antifluorite Na2Se (space group Fm-3m), at 3 GPa by GW (G0W0 from PBEsol) → calculated band gap 4.00 eV
zinc-blende SnGe, (001) biaxial strain, ε = -0.8% by DFT-LDA → calculated band gap 0.00 eV